Computed values

r2SCAN+rVV10 predicts that the band of the rock of CH3 bonded to Si (mixed with the antisymmetric Si-C stretch of CH3 bonded to Si; motion of the slab's own bonds; the 3rd highest in wavenumber of 3 such; 2 modes per cell) at the reacting site before the step O-SiMe3* + ZrCp(NMe2)3 → O-Zr(C5H5)(NMe2)2* + SiMe3(NMe2) (earlier: SiMe3(NMe2) binds at O-H and loses NMe2 as HNMe2) on α-cristobalite SiO2(101) with 4.9 single silanols per nm² (1.6 nm² cell) (remark: such values missed their lab check in r2SCAN+rVV10; less sure, as it couples to atoms that were held) has an intensity-weighted mean harmonic frequency of 665 1/cm and a harmonic freq. (deuterated, H → D) of 501 1/cm.